DFT results

formula, system, method, remark, result
amorphous 3:2:1 indium-gallium-zinc oxide, "O atom (bonded to 2 In, 1 Ga and 1 Zn; 3.35 Å from the defect) at interstitial H (charge +1; as a hydroxyl; nearest metals In at 2.6 Å, In at 2.6 Å, Ga at 2.6 Å, Ga at 2.7 Å and In at 3.0 Å)", r2SCAN, such values missed their lab check; a learned potential made the glass, electric quadrupole coupling constant C_Q of the O-17 nucleus 3.24 MHz; η (EFG) 0.67
amorphous Ga-Zn oxide (Ga:Zn = 2:1), "O atom (bonded to 1 Ga and 2 Zn; 3.57 Å from the defect) at interstitial H (charge -1; as a hydroxyl; nearest metals Ga at 2.5 Å, Ga at 2.7 Å, Ga at 3.1 Å, Ga at 3.3 Å and Ga at 3.3 Å)", r2SCAN, such values missed their lab check; a learned potential made the glass; metals trap two of the electrons; includes a lasting rearrangement of the glass, electric quadrupole coupling constant C_Q of the O-17 nucleus 5.34 MHz; η (EFG) 0.66
amorphous 4:1:1 indium-gallium-zinc oxide, "O atom (neighbours In at 2.18 Å (which has 5 O), In at 2.26 Å (5 O), In at 2.31 Å (6 O), In at 2.35 Å (5 O); 2.15 Å from the defect) at an O vacancy (charge +2; the missing O was bonded to 2 In and 1 Zn; nearest metals Zn at 1.9 Å, In at 1.9 Å, In at 2.3 Å, In at 3.1 Å and In at 3.2 Å)", r2SCAN, such values missed their lab check; a learned potential made the glass, electric quadrupole coupling constant C_Q of the O-17 nucleus 2.23 MHz; η (EFG) 0.32
amorphous 1:3:6 indium-gallium-zinc oxide, "O atom (bonded to 1 Ga and 3 Zn at 1.97 to 2.05 Å), undefected host, quenched structure no. 7", HSE06 on r²SCAN geometries, such values missed their lab check; a learned potential made the glass, electric quadrupole coupling constant C_Q of the O-17 nucleus -2.28 MHz
amorphous In-Ga oxide (In:Ga = 1:1), "O atom (bonded to 2 In and 1 Ga; 3.38 Å from the defect) at an O vacancy with one H 2.5 Å away (charge -1; as H on metal; the missing O was bonded to 3 In; the metals nearest to the vacant site are In at 1.6 Å, In at 1.9 Å, In at 2.2 Å, Ga at 3.2 Å and In at 3.5 Å)", HSE06 on r²SCAN geometries, "such values missed their lab check; a learned potential made the glass; metals trap two of the electrons, and in HSE06 such forms are almost never as stable as charge +1", electric quadrupole coupling constant C_Q of the O-17 nucleus 3.67 MHz
amorphous Ga₂O₃, "O atom (bonded to 3 Ga; 1.84 Å from the defect) at an O vacancy holding two H (charge +2; as one H on metal and a hydroxyl; the missing O was bonded to 3 Ga; nearest metals Ga at 1.9 Å, Ga at 2.3 Å, Ga at 2.5 Å, Ga at 2.7 Å and Ga at 2.9 Å)", HSE06 on r²SCAN geometries, such values missed their lab check; a learned potential made the glass, electric quadrupole coupling constant C_Q of the O-17 nucleus 4.44 MHz
amorphous 2:1:3 indium-gallium-zinc oxide, "O atom (bonded to 2 In, 1 Ga and 1 Zn at 1.89 to 2.30 Å), undefected host, quenched structure no. 7", HSE06 on r²SCAN geometries, "such values missed their lab check; a learned potential made the glass; the sign means little, as η is near 1", electric quadrupole coupling constant C_Q of the O-17 nucleus 1.28 MHz
amorphous 2:1:1 indium-gallium-zinc oxide, "O atom (bonded to 2 In and 2 Ga; 3.92 Å from the defect) at an O vacancy with one H 3.4 Å away (charge -1; as H on metal; the missing O was bonded to 3 In and 1 Zn; the metals nearest to the vacant site are Ga at 1.6 Å, In at 1.7 Å, In at 2.4 Å, Zn at 3.0 Å and In at 3.6 Å)", r2SCAN, "such values missed their lab check; a learned potential made the glass; metals trap two of the electrons, and in HSE06 such forms are almost never as stable as charge +1", electric quadrupole coupling constant C_Q of the O-17 nucleus -2.61 MHz; η (EFG) 0.53